HSE06@PBE run on BiSb3Se2Te4, 2D slab, +1% uniaxial strain along the shortest lattice vector, other dimensions fixed finished: EA = 4.23 eV